With RPBE//r2SCAN+rVV10, we obtain for the reaction 1/2 S2(g) → S(surface) on S-adsorbed Ru(10-10) (θ = 2.2 S/nm², initially adsorbate-free surface) (surface unit cell of 0.92 nm²) (remark: r2SCAN+rVV10 missed its lab check; r2SCAN+rVV10's magnetism here may be an artefact) an average ΔE of reaction over the coverage range from zero to the present coverage of -3.01 eV and a mean ΔE$_{rxn}$ from 1.1 nm⁻² up to this coverage of -3.00 eV.
With RPBE//r2SCAN+rVV10, we obtain for the reaction Cl(g) → Cl(surface) on initially bare diamond(100), with symmetric dimers (2×1), after adsorbing 15.8 Cl per nm² (1.01 nm² cell) (remark: r2SCAN+rVV10 missed its lab check on metals; a rebuilt layer, which a real surface needn't reach; r2SCAN+rVV10's magnetism here may be an artefact) an average ΔE of reaction over the coverage range from zero to the present coverage of -1.92 eV.
With r2SCAN+rVV10, we obtain for the reaction 1/2 F2(g) → F(surface) on F-adsorbed Ag(100) (θ = 24.1 F/nm², initially adsorbate-free surface) (surface unit cell of 1.33 nm²) (remark: this method missed its lab check; a rebuilt layer, which a real surface needn't reach) an average ΔE of reaction over the coverage range from zero to the present coverage of -2.64 eV and a mean ΔE$_{rxn}$ from 18.1 nm⁻² up to this coverage of -2.58 eV.